Mn on Ta's site at the ⟨100⟩ edge dislocation in Ta in Im-3m (Burgers vector ⟨100⟩, line along ⟨011⟩, glide plane (011), one defect per 9.3 Å of line) was studied in PBEsol, where its shortest interatomic distance to Mn in the bulk crystal equals 2.73 Å and its Löwdin charge of Mn in the bulk equals 0.34 e.
Within r2SCAN, manganese replacing silicon at the Shockley partial of 90° character in Si in Fd-3m, #227 (Burgers vector 1/6⟨112⟩, line along ⟨110⟩, glide plane (111), core structure: glide set, with the single-period reconstruction, one defect per 15.4 Å of line) is found to have a distance between Mn and its closest neighboring atom at the core, charge 0 of 2.41 Å, a Loewdin partial charge of the manganese atom at the dislocation core, for overall defect charge 0 of 0.86 e, a Hirshfeld moment on the Mn atom at the dislocation core (q = 0) of 3.46 μB, a distance of the lowest-energy site from the dislocation core centre, charge state 0 of 0.9 Å and a percentage excess in Voronoi volume, in the pristine core, at its preferred site in charge state 0 of -1.2 %.
In-site Mn at a perfect 60° dislocation with In core in InP in F-43m, #216 (Burgers vector 1/2⟨110⟩, line along ⟨110⟩, glide plane (111), core structure: glide set, with a 5/7 ring and a single period, one defect per 16.7 Å of line) was studied in r2SCAN, where its d_min(Mn–X) in bulk, X = any neighboring atom, charge state -1 equals 2.46 Å, its Lowdin charge of Mn, bulk defect in charge state -1 equals 1.09 e and its m_Hirshfeld(Mn) in the bulk, q = -1 equals 4.35 μB.
Within PBEsol, Mn on W's site at the ⟨100⟩ edge dislocation in W in Im-3m (Burgers vector ⟨100⟩, line along ⟨011⟩, glide plane (011), one defect per 8.9 Å of line) is found to have a nearest-neighbor distance of Mn at the dislocation core of 2.45 Å, a Loewdin partial charge of the manganese atom at the dislocation core of 0.30 e, a distance of the lowest-energy site from the dislocation core centre of 1.8 Å and a Voronoi excess volume of its most favourable core site before segregation of -5.7 %.